Formula, Space group, Functional, Bulk modulus B [GPa]
orthorhombic Sc5Zr, "Amm2, No. 38", r2SCAN, 62
La2Co2SiC, Immm, r2SCAN, 99
SiAsS, P-1, r2SCAN+rVV10, 24
cubic Y6Mg23S, "Fm-3m, No. 225", r2SCAN, 45